Calculated properties

| formula | space group | system | theory | remark | result |
|---|---|---|---|---|---|
| trigonal Ga4TeSe3 | P3m1, #156 | - | PBE+D3(BJ) | - | directionally averaged hole effective mass (harmonic mean) 0.161 m₀; G_VRH 18.42 GPa; Young's modulus E in the Hill approximation 45.99 GPa; single-crystal elastic constant C11 86.08 GPa; single-crystal elastic constant C12 22.68 GPa |
| tetragonal BaSrAs | I4/mmm, #139 | - | GGA-PBEsol | - | calculated E_gap 0.00 eV |
| Al2SeS | - | two-dimensional structure, under an in-plane biaxial strain of +1% | PET-OMat-S (machine-learned potential) | - | strain energy 1.742 meV per atom; average in-plane stress σ2D (+ tensile, − compressive) 0.927 N/m |
| monoclinic Pt3PdGeSi3 | Pm, #6 | - | PET-OMAD-S (machine-learned potential) | - | average volume per atom 15.1 Å³ per atom |
| tetragonal PtCoAl4 | I422, #97 | - | GGA-PBE | - | ΔHf -0.51 eV atom⁻¹ |
| monoclinic GaAlAs2 | Cm, #8 | uniaxial strain ∥ [100]: +0.8% | MACE-MPA-0+D3(BJ) (machine-learned potential) | - | strain energy 0.529 meV per atom; uniaxial tensile stress (negative in compression) 0.930 GPa |
| trigonal MoSi3C4 | P3m1, #156 | - | MACE-MPA-0 (machine-learned potential) | - | average volume per atom 11.1 Å³ per atom |
| hexagonal YTe | P-6m2, #187 | - | SCAN | - | density of states within about 0.2 eV of the Fermi energy 1.298 states/eV per atom; mean carrier speed at the Fermi energy 2.820 10⁵ m/s |
| trigonal LaScO3 | P3m1, #156 | - | r²SCAN | - | ΔHf -3.65 eV atom⁻¹ |
| orthorhombic BeZn2 | Amm2, #38 | - | TPSS | - | calculated E_gap 0.00 eV |
| hexagonal HfRuN2 | P-6m2, #187 | at the lattice parameters of HfZrN2 | GGA-PBEsol | doubtful | mean carrier speed at the Fermi energy 2.294 10⁵ m/s |
| SnSe | P63mc | - | r2SCAN+rVV10 | - | total-energy difference E − E_Pnma 209.1 meV per atom |